{"formula": "CdLiAgSiSeS3", "sg": "P1", "xc": "r2SCAN meta-GGA", "avg. distance from Se to its 4 NNs [Å]": 2.527}
{"formula": "Zn3Cd3S2TeSe3", "sg": "Pm", "xc": "r2SCAN meta-GGA", "avg. distance from Se to its 4 NNs [Å]": 2.577, "avg. distance from Te to its 4 NNs [Å]": 2.687}
{"formula": "Cr2In4Se7S", "sg": "Cm", "xc": "DFT (PBEsol)", "avg. distance from Se to its 4 NNs [Å]": 2.654, "avg. distance from S to its 4 NNs [Å]": 2.524}
{"formula": "Ni4K2Te3Se", "sg": "Amm2", "xc": "r2SCAN meta-GGA", "avg. distance from Se to its 4 NNs [Å]": 2.366}